DFT-HSE06 run on LiYbPb, film, in (11-20) orientation,, about 10 Å thick, with Au for the outermost Li (remark: doubtful: this k-mesh is coarse for a metal) finished: work function = 3.95 eV
DFT-PBEsol run on Pb3Sn3S4TeSe in Cm finished: volume = 26.3 Å³/atom